Simulation summary

Within HSE06, Sc$_9$Ni$_2$Pd in Immm is found to have an energy of formation of -0.34 eV per atom.